When free carriers (electrons) in La2Ti4O11 (space group C2/c, no. 15) is calculated with HSE06 with spin–orbit coupling (remark: The electrons are so heavy that they may hop rather than move in bands, which the calculation assumes), the highest power factor over relaxation time (300 K) is 8.9 ×10¹⁰ W/(m K² s) and the highest power factor over relaxation time (600 K) is 9.2 ×10¹⁰ W/(m K² s). When SrIrF6 (space group C2/m) is calculated with r2SCAN, the quadrupole coupling size (Ir) is 786 MHz and the highest NQR line (Ir) is 393 MHz. When NpNCl (space group R-3m, no. 166) is calculated with r2SCAN+rVV10, the mean Bader basin volume (Np) is 17.5 Å³, the mean Bader basin volume (N) is 12.9 Å³ and the mean Bader basin volume (Cl) is 28.7 Å³. We ran r2SCAN on BaZn (space group Cmcm) and found that its states at Fermi level is 0.47 per eV per atom and its unenhanced Sommerfeld coefficient is 2.20 mJ/(mol K²). When K4Cu3PdF12 (space group P42/mmc, no. 131) is calculated with r2SCAN+U, the magnetic moment is 0.00 μB per atom. We ran r2SCAN on Sr3IrAu (space group C2/m) and found that its field gradient Vzz (Ir) is 5.72 ×10²¹ V/m², its field gradient's asymmetry (Ir) is 0.76, its quadrupole coupling size (Ir) is 113 MHz, its highest NQR line (Ir) is 61.7 MHz, its field gradient Vzz (Au) is 14.1 ×10²¹ V/m² and its field gradient's asymmetry (Au) is 0.81. When the amorphous Al0.9Ta0.1O1.6/InGaSb2 interface is calculated with r2SCAN (remark: a learned potential made the glass; this method failed its lab check), the insulator density is 3.754 g/cm³ and the insulator's optical permittivity is 2.881. We ran HSE06 on a substitutional Cr impurity at the Zn site (Cr(Zn)) in stannite CuZn2InSe4 and found that its transition level above valence band (+1/0) is 0.07 eV and its transition level below conduction band (+1/0) is 1.36 eV. We ran r2SCAN+U+rVV10 on TlHg2MnCl8 (space group P-1, no. 2) and found that its field gradient Vzz (Hg) is 21.8 ×10²¹ V/m², its field gradient's asymmetry (Hg) is 0.41, its quadrupole coupling size (Hg) is 204 MHz and its highest NQR line (Hg) is 105 MHz. We ran r2SCAN with HSE06 band edges on an Y self-interstitial (Y(i)) in yttrium cyanamide (space group C2/m, no. 12) and found that its transition level above valence band (+2/+1) is 2.61 eV and its transition level below conduction band (+2/+1) is 0.96 eV. When Rb3Ce3MgS8 (space group R-3m, no. 166) is calculated with HSE06, the theoretical band gap is 1.13 eV. When S vacancy in Bi2Se2S (space group R3m) is calculated with HSE06 (remark: further charges may be stable), the transition level above valence band (+2/0) is 1.02 eV and the transition level below conduction band (+2/0) is 0.09 eV. When Mg2MnTi3S8 (space group R-3m) is calculated with HSE06, the theoretical band gap is 0.82 eV. We ran r2SCAN with spin–orbit coupling on Zr6CrBi2 (space group P-62m, no. 189) and found that its orbital moments (spins along c, Cr) is -0.023 μB. We ran r2SCAN+rVV10 on K2Hg2Bi (space group Immm, no. 71) and found that its field gradient Vzz (Hg) is 38.7 ×10²¹ V/m² and its field gradient's asymmetry (Hg) is 0.20. We ran r2SCAN+rVV10 and r2SCAN on Ga2TeSe2 (space group Cc, no. 9) and found that its electron polaron mass is 0.32 m_e and its hole polaron mass is 0.87 m_e. When Heusler alloy Ru2TiGe is calculated with HSE06 with spin–orbit coupling, the undoped conductivity over relaxation time (600 K) is 0.011 ×10¹⁸ per Ω m s and the undoped conductivity over relaxation time (900 K) is 0.23 ×10¹⁸ per Ω m s. We ran r2SCAN on SrIrSiO6 (space group P312) and found that its field gradient Vzz (Ir) is 8.71 ×10²¹ V/m² and its field gradient's asymmetry (Ir) is 0.13. When the 193Ir Mössbauer effect in LaIrCuAl5 (space group Imm2, no. 44) is calculated with r2SCAN, the quadrupole splitting (Ir) is -0.36 mm/s, the field gradient Vzz (Ir) is -2.25 ×10²¹ V/m² and the field gradient's asymmetry (Ir) is 0.43. When Sc6IrSn2 (space group P-62m, no. 189) is calculated with r2SCAN, the Curie temperature is 129 K, the mean field temperature is 170 K and the Curie Weiss temperature is 170 K. We ran r2SCAN on CaFeSi2 (space group P21/m, no. 11) and found that its mean field temperature is 537 K and its Curie Weiss temperature is -370 K. We ran r2SCAN on Ir2CrAl (space group I4/mmm, no. 139) and found that its field gradient Vzz (Ir) is 17.7 ×10²¹ V/m², its field gradient's asymmetry (Ir) is 0.01, its quadrupole coupling size (Ir) is 350 MHz and its highest NQR line (Ir) is 175 MHz. When holes in the valence band of NbNiTe5 (space group Cmcm, no. 63) is calculated with HSE06 with spin–orbit coupling, the Seebeck coefficient at 600 K (doping 1e+18 per cm³) is 0 μV/K, the Seebeck coefficient at 600 K (doping 1e+19 per cm³) is 0 μV/K, the Seebeck coefficient at 600 K (doping 1e+20 per cm³) is -1 μV/K and the Seebeck coefficient at 600 K (doping 1e+21 per cm³) is -2 μV/K. We ran r2SCAN on LaMnN2 (space group C2, no. 5) and found that its magnetic moment is 0.00 μB per atom.